Calculated properties

SiH(CH3)3* → Si(CH3)3* + H* on Mo(110) precovered with 5.3 Br/nm², 1.12 nm² cell by optB88-vdW//rev-vdW-DF2 (remark: the same calculation in rev-vdW-DF2 missed its lab check on clean surfaces' barriers; the layer rearranges into a higher form than its reference, and a lower one may exist) => forward barrier E_a,fwd, referenced to the adsorbed reactant 0.26 eV
the reaction CH3OH* → CH3O* + H* on Ru(0001) precovered with 2.9 tmm per nm², 1.02 nm² cell, tmm: trimethylenemethane by RPBE//rev-vdW-DF2 => forward barrier E_a,fwd, referenced to the adsorbed reactant 1.73 eV, reverse activation energy relative to the separately adsorbed products 1.19 eV, transition-state energy referenced to the vapor-phase reactant 1.78 eV
elementary step N2H4* ⟶ NH2NH* + H* on a Rh(111) surface precovered with hexafluoroacetylacetonate at 1.3 nm⁻², 1.57 nm² cell, hfac: hexafluoroacetylacetonate by r2SCAN+rVV10//rev-vdW-DF2 (remark: the same calculation in rev-vdW-DF2 missed its lab check on clean surfaces' barriers; the slab's lower magnetic state isn't used) => forward barrier E_a,fwd, referenced to the adsorbed reactant 1.14 eV, reverse activation energy relative to the separately adsorbed products 1.32 eV
CH3CCH3* → CH3CCH2* + H* step on a θ-CuAl2(101) slab with mixed Al/Cu termination by rev-vdW-DF2 (remark: this method missed its lab check) => forward barrier E_a,fwd, referenced to the adsorbed reactant 0.97 eV